At the HSE06+D3(BJ) level, S_O near the a-HfO2/monolayer WS2 interface (within a-HfO2, 1.3 Å beyond interface 1, first shell of 3 Hf) (remark: one site in one model; a metastable level; includes a wider rearrangement of the stack; this method missed its lab check) shows an Et − EV (+2/+1, ML WS2) of 1.09 eV, an E_CBM(monolayer WS2) − ε(+2/+1) of 0.98 eV, a trap energy ET − EV for the +2/+1 transition, with respect to the a-HfO2 valence band of 2.36 eV and an energy from the +2/+1 transition level up to the amorphous HfO2 CBM of 3.20 eV.